Simulation summary

orthorhombic TeS7 (P212121, no. 19), light: 450, lifetime: 1, gap: HSE06, bands: semilocal
functional: a photovoltaic cell's simulation (drift-diffusion, with HSE06's gap and AMSET on r²SCAN's bands)
cell efficiency under the laser at 450 nm: 55.0 %
open-circuit voltage under the laser at 450 nm: 1.98 V
short-circuit current per watt under the laser at 450 nm: 328 mA/W
fill factor under the laser at 450 nm: 85 %

monoclinic Ca2MgZnAs2Cl2 (P21/m, no. 11)
functional: a photovoltaic cell's simulation (drift-diffusion, with HSE06's gap and AMSET on r²SCAN's bands)
cell efficiency under the laser at 450 nm: 38.3 %
fill factor under the laser at 450 nm: 79 %
short-circuit current per watt under the laser at 450 nm: 351 mA/W
open-circuit voltage under the laser at 450 nm: 1.38 V